Simulation summary

Compound & Method & Work of separation [J/m²] & Shortest distance across [Å] & Interface dipole [eV] \\
\hline
I-4 InPS4(100) on P42/mnm MgF2(100), fit 2 & r2SCAN+rVV10 & 0.165 & 2.61 & -0.607 \\